DFT results

* BeHg$_{5}$Te$_{6}$ (Cm): r²SCAN mean atomic volume 33 Å³/atom